Calculated properties

formula; case; method; remark; result
gaseous Cu(P(CH3)3)Cp; 10 Pa in 100 Pa of N2; unimolecular rate theory on ωB97M-V//PBE0-D3(BJ); "this method missed its lab check on main-group rates; unsure, as CCSD(T) disagrees"; "log k upper limit (base 10, k in s⁻¹) for total one-step unimolecular decomposition at 100 °C -11.3; log k upper limit (base 10, k in s⁻¹) for total one-step unimolecular decomposition at 200 °C -5.2; log k upper limit (base 10, k in s⁻¹) for total one-step unimolecular decomposition at 300 °C -1.2; log k upper limit (base 10, k in s⁻¹) for total one-step unimolecular decomposition at 400 °C 1.6; temperature where the upper bound to the summed rate of one-step unimolecular decomposition pathways equals 0.01 s⁻¹ 275 °C"
gaseous CoH(PF3)4; 10 Pa in 100 Pa of N2; unimolecular rate theory on ωB97M(2)//PBE0-D3(BJ); the same calculation in ωB97M-V missed its lab check on main-group rates; "log k upper limit (base 10, k in s⁻¹) for total one-step unimolecular decomposition at 300 °C -1.4; log k upper limit (base 10, k in s⁻¹) for total one-step unimolecular decomposition at 400 °C 1.8"
gaseous cyclo[C(CH2CH3)(SiCl3)CHCHCHCH]; 10 Pa in 100 Pa of N2; unimolecular rate theory on ωB97M(2)//PBE0-D3(BJ); "the same calculation in ωB97M-V missed its lab check on main-group rates; faster routes may be missing"; log k upper limit (base 10, k in s⁻¹) for total one-step unimolecular decomposition at 400 °C -2.7